Computed values

triclinic Ca5H5BrCl9 [P1] (far pair) was studied in r²SCAN (remark: doubtful: it includes the strain energy of another functional's geometry), where its E(pair) − E(isolated defects) equals -0.001 eV.

Y5SbBi4 [Immm] was studied in GGA-PBEsol, where its cell volume per atom equals 30.0 Å³ per atom.

Within GGA-PBEsol, HfCo2B2 [I4/mmm] is found to have a DOS within ~0.4 eV of EF of 0.469 states/eV per atom.

Within HSE06+D3, a freestanding sheet of monoclinic SnHf4Se9Te [Cm] (1 layer) is found to have a cleaving energy of 0.23 J m⁻².

A sheet of HfSHBr [R3m] (1 layer) was studied in DFT-LDA (remark: doubtful), where its electron affinity χ equals 4.52 eV.

Within GGA-PBEsol, the (11-20) surface of CuZnAs [P63mc] (8.2 Å film) is found to have a surface energy σ of 0.81 J m⁻².

Within r²SCAN, a substitutional N impurity at the O site (N_O) in hexagonal Pb3Zr5O [P63/mcm] (1 in 4) is found to have a ΔE_sub of 1.51 eV.

A (100) slab of monoclinic Sc2Te [C2/m] (22.5 Å film) was studied in HSE12s (remark: doubtful: it includes the strain energy of another functional's geometry), where its surface energy σ equals 0.61 J m⁻².

A (010) slab of orthorhombic Cu4Au [Immm] (7.1 Å film) was studied in PET-OMat-S (machine-learned potential), where its surface energy σ equals 1.40 J m⁻². Measurements on Cu0.8Au0.2 (alloy) find a mean surface energy of 1.16 J/m² (1123 K).

Within r2SCAN+rVV10, a neutral vacant Ni site (Va_Ni) (next to 8 Ni and 4 Sb) in tetragonal InNi6Sb [P4/mmm] (32-atom cell, from the pure elements) is found to have a formation energy E_f of 0.86 eV.

A neutral vacant Ag site (Va_Ag) (6-fold site) in rhombohedral Ag3Ti3S8 [R-3m] (28-atom cell, from the pure elements) was studied in MACE-MPA-0 (machine-learned potential), where its formation energy E_f equals 0.53 eV.

A neutral vacant Ru site (Va_Ru) in tetragonal RuNb3 [P4/mmm] (32-atom cell) was studied in HISS, where its DOS within ~0.4 eV of EF equals 0.537 states/eV per atom.